formula, case, theory, remark, QTAIM charge of the attacked Sr center [e], Bader effective charge of the departing O atom [e]
amorphous SrTiO3, "reaction Sr-O + NH3 → Sr-NH2 + H-O of one molecule with one Sr-O bond, at one 2.79 Å bond picked as typical, with the attacked Sr bonded to 8 O, and the leaving O to 3 Ti and 2 Sr at angles of 75°, 83°, 88° and 161° to the bond, before the molecule comes", r2SCAN+rVV10, a learned potential made the glass, 1.60, -1.32